Zr₄Sn [Imma, #74] by r2SCAN => unscreened plasma energy of free electrons 2.09 eV, least unscreened plasma energy over polarisations 1.59 eV, lowest plasmon 16.47 eV, plasmonic quality −ε1/ε2 at 633 nm 0.02, sunlight absorbed by an opaque piece 41 %, daylight through a 10 nm film 24 %
YCuAuGe₂ [I4̄m2, #119] by r2SCAN => unscreened plasma energy of free electrons 4.55 eV, least unscreened plasma energy over polarisations 4.13 eV, lowest plasmon 15.36 eV, interband onset 0.39 eV, plasmonic quality −ε1/ε2 at 633 nm 0.08, sunlight absorbed by an opaque piece 44 %
Pd₈Ge₂As [C2/m, #12] by r2SCAN => unscreened plasma energy of free electrons 4.60 eV, least unscreened plasma energy over polarisations 3.52 eV, plasmonic quality −ε1/ε2 at 633 nm 0.05, sunlight absorbed by an opaque piece 42 %, daylight through a 10 nm film 25 %, width of hyperbolic range 0.00 eV
YV6Sn2Ge4 [P6/mmm] by r2SCAN => unscreened plasma energy of free electrons 2.24 eV, least unscreened plasma energy over polarisations 1.51 eV, lowest plasmon 18.14 eV, sunlight absorbed by an opaque piece 47 %, daylight through a 10 nm film 29 %, width of hyperbolic range 0.00 eV
Sc₄Ag₃ [I4/mmm, #139] by r2SCAN => unscreened plasma energy of free electrons 3.52 eV, least unscreened plasma energy over polarisations 2.18 eV, lowest plasmon 11.38 eV, sunlight absorbed by an opaque piece 47 %, daylight through a 10 nm film 30 %, width of hyperbolic range 0.00 eV
Sc₆RhSe₂ [P6̄2m, #189] by r2SCAN => unscreened plasma energy of free electrons 1.93 eV, least unscreened plasma energy over polarisations 1.42 eV, lowest plasmon 10.06 eV, plasmonic quality −ε1/ε2 at 633 nm 0.22, sunlight absorbed by an opaque piece 46 %, daylight through a 10 nm film 36 %
Rh₈Ir [I4/mmm, #139] by r2SCAN => unscreened plasma energy of free electrons 8.23 eV, lowest plasmon 9.08 eV, plasmonic quality −ε1/ε2 at 633 nm 1.1, sunlight absorbed by an opaque piece 16 %, daylight through a 10 nm film 10 %, width of hyperbolic range 0.00 eV
CaNi₂RuGa₄ [R3̄m, #166] by r2SCAN => unscreened plasma energy of free electrons 3.93 eV, least unscreened plasma energy over polarisations 1.87 eV, lowest plasmon 14.34 eV, plasmonic quality −ε1/ε2 at 633 nm 0.31, sunlight absorbed by an opaque piece 46 %, daylight through a 10 nm film 30 %